DFT results

| compound | space group | functional | calculated smallest direct gap [eV] |
|---|---|---|---|
| monoclinic ordered ZnGeP1.5Sb0.5 | C2 | DD-r²SCANH | 1.374 |